Calculated properties

Calculations on MnNi (R-3m, no. 166) with PBE yield a ΔE_f of 0.09 eV/atom.
With PBE, we obtain for InSc3N4 (R-3m, no. 166) (remark: doubtful: it includes the strain energy of another functional's geometry) a ΔE_f of -1.34 eV/atom.
Calculations on V2SnCGe2 (P3m1, no. 156) with PET-OMat-S (machine-learned potential) (remark: doubtful: it includes the strain energy of another functional's geometry) yield a ΔE_f of 0.39 eV/atom.
Calculations on HfZrH4 (C2/m, no. 12) with MACE-MPA-0 (machine-learned potential) (remark: doubtful: it relaxed to a cell whose proportions differ from the given one's by over 8%) yield a ΔE_f of -0.59 eV/atom.
Calculations on MnNbC2 (Amm2) with PET-OMat-S (machine-learned potential) yield a ΔE_f of 0.45 eV/atom.
With PBEsol, we obtain for Si7Ge3Sn4 (Imm2) a ΔE_f of 0.11 eV/atom.
Calculations on Ni5Pt4Fe2Pd (Pmm2, no. 25) with r2SCAN (remark: doubtful: it includes the strain energy of another functional's geometry) yield a ΔE_f of -0.16 eV/atom.
With PET-MAD-S 1.6 (machine-learned potential), we obtain for Sn2Cu5Ag (Pm, no. 6) a ΔE_f of 0.07 eV/atom.
With PET-OMat-S (machine-learned potential), we obtain for Mg5CdS6 (Cmm2, no. 35) (remark: doubtful: it includes the strain energy of another functional's geometry) a ΔE_f of -0.97 eV/atom.
With PET-MAD-S 1.6 (machine-learned potential), we obtain for SnSiGe2 (Pm, no. 6) (ordered Pm structure with 56% unlike-atom pairs) a ΔE_f of 0.05 eV/atom.
Calculations on L12 Pd3Lu with PBEsol yield a ΔE_f of -0.94 eV/atom.
Calculations on AlTi4GeC2 (P-6m2, no. 187) with SCAN (remark: doubtful: it includes the strain energy of another functional's geometry) yield a ΔE_f of -0.87 eV/atom.
With r2SCAN, we obtain for MgNaBO3 (C2/c, no. 15) a ΔE_f of -2.66 eV/atom.
With PBE, we obtain for GaMg14Sb (P-6m2, no. 187) a ΔE_f of -0.04 eV/atom.
Calculations on Ag3Au3GaSb (R3m) with MACE-MPA-0 (machine-learned potential) yield a ΔE_f of 0.01 eV/atom.
With PBEsol, we obtain for Al4Ga4P7Sb (Pm, no. 6) a ΔE_f of -0.42 eV/atom.